Computed values

When a Te-on-Al substitution in chalcopyrite CuAlS2 (I-42d) (1/8 substitution) is calculated with PBEsol+D3(BJ) (remark: doubtful: it includes the strain energy of another functional's geometry), the energy of substitution is 4.39 eV.

We ran PBEsol on a Sn-on-Al substitution in Ni4Cu3Al (Pmm2) (1/4 substitution) and found that its energy of substitution is 1.60 eV.

We ran LDA on a Pd-on-Ir substitution (11-fold site) in Sc2Hf2Ir3 (R-3m) (1/21 substitution) (remark: doubtful: it includes the strain energy of another functional's geometry) and found that its energy of substitution is 0.81 eV.

We ran PET-OMAD-S (machine-learned potential) on an Ag-on-Au substitution in BaAu2Ga2 (I4/mmm) (1/10 substitution) and found that its energy of substitution is 0.75 eV.

We ran PBEsol on a Ti-on-W substitution (site 2 of 7) in W13Cr3 (Amm2) (1/26 substitution) and found that its energy of substitution is -0.74 eV.

We ran HSE06 on a Tl-on-In substitution in ZnInAlTe4 (I-4) (1/8 substitution) (remark: doubtful: it includes the strain energy of another functional's geometry) and found that its energy of substitution is 0.83 eV.

When a P-on-S substitution (next to 2 La and 4 Y) in La3Y5S8 (R-3m) (1/16 substitution) is calculated with PET-MAD-S 1.6 (machine-learned potential), the energy of substitution is 0.73 eV.

We ran PBEsol on a Pd-on-Ir substitution in B2 IrAl (1/16 substitution) and found that its energy of substitution is 0.42 eV.